First-principles data

We ran a fit to the RPA's screening (on r2SCAN's bands) on LiAgI2 (space group Pmc21, #26) and found that its screening wave vector is 1.15 Å⁻¹.

When Pd2InSe3 (space group P-3m1, #164) is calculated with r2SCAN+rVV10, the volume per atom is 21 Å³ per atom.

When cubic perovskite BaNbO3 is calculated with r2SCANh, the E_form is -3.1 eV/atom.

When TlGa2AsSe6 (space group P1, #1) is calculated with r2SCAN, the ion-clamped dielectric constant is 7.99.